First-principles data

PBEsol predicts that the (100) surface of Au2Cu2SnSb in I4mm (4.2 Å film) (remark: doubtful) has a density of states within about 0.2 eV of the Fermi level of 0.278 states/eV per atom.
HSE12s gives a thin film exposing the (010) face of Ce₂Ru₂Al (~10 Å thick, outermost Ce replaced by Lu) (remark: doubtful: the cells may differ in a second way, such as a distortion that only some of them made, so their differences needn't come from the stated change) a density of states within about 0.2 eV of the Fermi level of 0.544 states/eV per atom.
r2SCAN predicts that the (110) Y₈IrZn₂ surface in C2/m (thickness t = 14.5 Å) has a density of states within about 0.2 eV of the Fermi level of 0.895 states/eV per atom.
PBEsol predicts that the (100) YMn₂B₂ surface in I4/mmm (thickness t = 3.4 Å) has a density of states within about 0.2 eV of the Fermi level of 0.974 states/eV per atom, a spin polarisation near the Fermi level of -52.29 % and a largest spin moment on one atom of 2.515 μB.
r2SCAN gives the (110) WRu₂Al surface in P4/mmm (thickness t = 6.3 Å) a density of states within about 0.2 eV of the Fermi level of 0.872 states/eV per atom.
PBEsol predicts that the (110) Mn₃Co₂ surface in C2/m (thickness t = 8.8 Å) (remark: doubtful) has a density of states within about 0.2 eV of the Fermi level of 1.678 states/eV per atom.
rVV10 predicts that an atomically thin sheet of Zr₂TaSe₆ in C2/m (number of layers: 1) has a density of states within about 0.2 eV of the Fermi level of 0.369 states/eV per atom.
HSE06 gives a thin film exposing the (010) face of Ta₃Mo₂Rh (≈13-Å-thick layer, film plane {110} in the underlying cubic frame, outermost Mo exchanged for Cr) a density of states within about 0.2 eV of the Fermi level of 0.510 states/eV per atom, a spin polarisation near the Fermi level of -33.55 % and a largest spin moment on one atom of 2.986 μB.
HSE06 predicts that MoIr₃ in P6₃/mmc has a density of states within about 0.2 eV of the Fermi level of 0.474 states/eV per atom.
PBEsol+D3(BJ) predicts that a thin film exposing the (101) face of Ba₄CaZn (~8 Å thick, indexed on the ordered crystal's axes, outermost Ba replaced by Sr) has a density of states within about 0.2 eV of the Fermi level of 1.622 states/eV per atom.
r2SCAN+SOC gives the (100) PdAuAg surface in C2 (thickness t = 9.2 Å) (remark: doubtful) a density of states within about 0.2 eV of the Fermi level of 0.343 states/eV per atom.
r2SCAN predicts that the (100) MoCr₃Rh₄ surface in I4/mmm (thickness t = 7.5 Å) (remark: not the ground state; doubtful) has a density of states within about 0.2 eV of the Fermi level of 1.123 states/eV per atom and a largest spin moment on one atom of 3.588 μB.